Simulation summary

formula & symmetry & method & density of states within about 0.2 eV of the Fermi level [states/eV per atom] & shear modulus (Hill average) [GPa] & Young's modulus (Hill average) [GPa] & elastic constant C11 [GPa] & elastic constant C12 [GPa] & elastic constant C13 [GPa] \\
\hline
Ta$_{5}$ZrCN$_{2}$ & P3m1 & DFT-PBEsol & 0.373 & 131.7 & 338.5 & 459.1 & 149.4 & 170.7 \\